First-principles data

## ZrTi2Ga4 [I4/mmm], (101) surface
the study of adsorption in HSE06 (starting from r2SCAN's structures) results
E_ads(H) from HSE06: -0.56 eV
E_ads(N) from HSE06: -1.15 eV
E_ads(H) − E_ads(N) (HSE06): 0.59 eV